Computed values

RuNiGeSi [Pm] by DFT (LDA) -> density of states within about 0.4 eV of the Fermi energy 0.363 states/eV per atom
Ti$_{4}$CN [I$\bar{4}$m2, #119] by AM05 -> enthalpy of formation -1.12 eV per atom
ZrSSe, atomically thin sheet by DFT (LDA) (remark: doubtful) -> E$_{vac}$ − E$_{VBM}$ 5.95 eV
zinc-blende AlP [F$\bar{4}$3m, #216] by DFT (PBE) -> conduction-band effective mass 0.33 m0